When MeSH adsorbed on hydroxylated monoclinic ZrO2(-111), with 4.5 bridging OH per nm² (coverage 0.75 per nm², reacted: split into CH3S (on Zr) and H (on O), 1 S-H bond opened) is calculated with HSE06-D3//r2SCAN+rVV10 (remark: not checked against measurements; other products may be lower), the adsorption energy of the reacted state relative to the gas-phase molecule (negative if exothermic) is -1.21 eV.
We ran scalar-relativistic r2SCAN on a neutral Ca atom interacting with a neutral I atom in vacuum (lowest electronic state found) and found that its highest occupied molecular orbital (HOMO) energy at r = 0.25 Å is -3.28 eV, its highest occupied molecular orbital (HOMO) energy at r = 0.3 Å is -3.88 eV, its highest occupied molecular orbital (HOMO) energy at r = 0.35 Å is -4.65 eV, its highest occupied molecular orbital (HOMO) energy at r = 0.4 Å is -4.23 eV, its highest occupied molecular orbital (HOMO) energy at r = 0.45 Å is -4.29 eV and its highest occupied molecular orbital (HOMO) energy at r = 0.5 Å is -4.25 eV.
We ran r2SCAN meta-GGA on an O atom (bonded to 2 In and 2 Zn; 3.51 Å from the defect) at an O vacancy (charge 0; the missing O was bonded to 3 In and 1 Ga; nearest metals In at 2.0 Å, Ga at 2.0 Å, In at 2.2 Å, In at 2.5 Å and Zn at 3.5 Å) in InGaZnO₄ (amorphous, low density, 4.75 g/cm³) (remark: not checked against measurements; a learned potential made the glass; with the core hole its sign may differ) and found that its initial-state chemical shift of the O 1s binding energy from its mean in the defect-free film is 0.46 eV and its O 1s BE shift (initial state only, same atom, defective minus pristine) is -0.06 eV.
When a parallel bilayer of MoS2 in AbA BcB stacking (sites lettered from the bottom, anions in capitals) is calculated with rev-vdW-DF2 (remark: not checked against measurements), the electrostatic potential difference (vacuum above minus vacuum below) is -62.6 mV, the rigid-layer shear mode frequency is 22.6 cm^-1, the ω_LBM (rigid layers) is 37.1 cm^-1, the energy splitting of the two highest occupied bands at K is 68 meV and the interlayer electrostatic potential difference (top minus bottom, averaged over each layer's atoms) is -60.9 mV.
When substitutional Ta_Hf defect at the (010) 180° domain wall of Pca2_1 Hf₀.₅Zr₀.₅O₂ (with the tetragonal pattern reversed and the polar layers in register, which is locally Pbca, cations ordered in planes that alternate along c, charge +1, defect at (0, 0, 0) of the non-polar parent's cell, one defect per 53 Å² of wall, wall moving with oxygen crossing the cation plane) is calculated with HSE06 on r2SCAN+rVV10 geometries (remark: not checked against measurements), the domain-wall motion barrier without the defect, for the same wall area is 0.849 eV.
We ran ωB97M-V//PBE0-D3(BJ) on the gas-phase reaction Si(NMe2)3(NEtMe) → Si(NMe2)2(NEtMe) + NMe2 (remark: not checked against measurements) and found that its bond dissociation enthalpy, ΔH_298 is 424.2 kJ mol⁻¹, its Gibbs free energy change of the reaction at 298 K and 1 bar is 359 kJ mol⁻¹, its Gibbs free energy change of the reaction at 500 K and 1 bar is 316 kJ mol⁻¹ and its Gibbs free energy change of the reaction at 700 K and 1 bar is 273 kJ mol⁻¹.
When the reaction Hf* + 4 F* + Hacac(g) → Hf vacancy + HfF3(acac)(g) + HF(g) at a top Hf atom (originally bonded to 5 F and 1 O) on amorphous HfO2 with 6.7 F per nm² (1.19 nm² cell) is calculated with r2SCAN+rVV10 (remark: this method missed its lab check on which materials etch; one patch of a glass that a learned potential made; the surface is metastable, as it has a lower form), the ΔE_rxn per atom removed (overall reaction) is 4.01 eV.
We ran RPBE on F segregant at the N-terminated Rh(111)/TiN(111) coincidence interface (one solute atom per 1.00 nm², matched at 16:13 surface cells, rotated by 13.9°, TiN strained by -0.4% and -0.4%) (remark: the same calculation in r2SCAN missed its lab check; an idealized interface, with no sites tried inside the TiN; a lower, rearranged form isn't counted) and found that its Rice-Wang change in work of separation per solute atom, solute on the TiN fracture surface (negative if embrittling) is -3.40 eV.
We ran ωB97M-V/SMD//B3LYP-D4 on the aqueous cleavage of the Si-H bond of Si-H at a corner of a ten-atom cage cut from silicon and capped with H, as on a (111) face (a cluster model of silicon) by OH⁻ (3 further explicit waters, etchant at 1 mol/L, associative path) (remark: this method missed its lab check) and found that its ΔE_el(separated reactants → reactant complex) is -24.3 kJ mol⁻¹, its ΔE‡_el (separated reactants → TS1, Si-O bond formation) is -8.1 kJ mol⁻¹, its ΔE_elec of the intermediate (adduct) vs. separated reactants is -44.4 kJ mol⁻¹, its electronic energy of the second transition state relative to the separated reactants (Si-H breaks and 2 H transfers) is 41.8 kJ/mol and its electronic energy change from the isolated reactants to the product complex is -90.4 kJ mol⁻¹.
When a Zn atom (with a share of the trapped electrons; neighbours O at 1.96 and 2.01 Å; nearest metal Zn at 2.45 Å; 1.54 Å from the defect) at an O vacancy holding one H (charge -1; as H on metal; the missing O was bonded to 1 Ga and 3 Zn; nearest metals Zn at 1.5 Å, Zn at 1.6 Å, Zn at 1.8 Å, Zn at 2.0 Å and Zn at 3.3 Å) in gallium zinc oxide (amorphous, 1 Ga per 2 Zn) is calculated with LAK on r2SCAN geometries (remark: such values missed their lab check; a learned potential made the glass; metals trap two of the electrons, and in HSE06 such forms are almost never as stable as charge +1), the ⁶⁷Zn NMR quadrupolar coupling parameter C_Q is 44.7 MHz and the quadrupolar asymmetry is 0.28.
When bis(2,4-dimethylpentadienyl)ruthenium adsorbed on β-Si3N4(0001) with 6.0 OH and 6.0 NH per nm² (1.50 nm² cell) is calculated with HSE06-D3(BJ)//r2SCAN+rVV10 (remark: not checked against measurements; the slab has a lower form), the E_ads of the molecule (negative = bound) is -0.95 eV.
When H₂O₂-induced Ge–Ge bond oxidation in a GeH(OH)₂-GeH₃ cluster modeling elemental Ge under aqueous conditions (3 further explicit waters, etchant at 1 mol/L, multistep oxidation) is calculated with PBE0-D3(BJ)/SMD//B3LYP-D4 (remark: this method missed its lab check; a lower path may exist; ωB97M-V's barriers for Ge and SiGe are far above those from measured etch rates), the ΔG‡ at 25 °C (maximum rise in G from the reactants or any prior minimum) is 126.5 kJ mol⁻¹ and the log10 k (Eyring, per bond, k in s⁻¹, 25 °C, 1 M etchant) is -9.4.
We ran ωB97M-V//ωB97X-D3(BJ) on the gas-phase dissociation RhCp(NMe3)⁺ → Rh(NMe3)⁺ + Cp (remark: not checked against measurements; a ground state's spin is unsure) and found that its 0 K dissociation energy is 3.51 eV.
We ran PBE0-D3(BJ) on the gas-phase reaction Hf(NCO)(OMe)3 → Hf(OMe)3 + NCO (remark: not checked against measurements) and found that its bond dissociation enthalpy, ΔH_298 is 518.5 kJ mol⁻¹ and its ΔS(298 K, 1 bar) for the reaction is 203 J/(mol K).
When gaseous ReO3(OH)⁻ (doublet, anion of: hydroxotrioxorhenium) is calculated with ωB97X-D3(BJ), the Re Hirshfeld charge is 0.61 e, the lowest Hirshfeld charge q(O) of any O atom bonded only to the central Re is -0.48 e, the highest Hirshfeld (stockholder) charge on a single-atom oxygen ligand of the rhenium center is -0.44 e, the Hirshfeld charge of the hydroxo ligand is -0.26 e, the Hirshfeld spin population on the Re atom is 0.65 and the minimum Hirshfeld spin population on a terminal O atom bonded to the central Re is 0.01.
We ran r2SCAN+rVV10 on tetragonal (P42/nmc) HfO₂ doped with 3.12 at.% Te (cation basis) (stress-free, one quasi-random Hf31TeO64 cell) (remark: the tetragonal cell is distorted, and is tetragonal only on average; the cell is held, and may deform if free; the atoms moved further after the cell was relaxed, which leaves some stress) and found that its mean Born effective charge on Te atoms is 5.59 e, its mean Born effective charge on Hf atoms is 5.27 e and its mean Born effective charge on O atoms is -2.64 e.